Sb₃AsN₄O₄ (P1) was studied in GGA-PBEsol, where its longitudinal sound speed in the polycrystalline material equals 3.127 km s⁻¹, its aggregate shear-wave velocity VS equals 1.726 km s⁻¹ and its θD^el equals 215.7 K.